subsurface interstitial Si under the Cu(100) surface, 1.7 Si atoms/nm², most stable site 2.15 to 4.3 Å deep | rev-vdW-DF2 (remark: metastable, as a structure with a displaced host atom lies over 1 eV lower) | vibrational frequency of Si in the fixed host (lowest of three modes) 335 cm⁻¹ | vibrational frequency of Si in the fixed host (middle of three modes) 337 cm⁻¹ | vibrational frequency of Si in the fixed host (highest of three modes) 415 cm⁻¹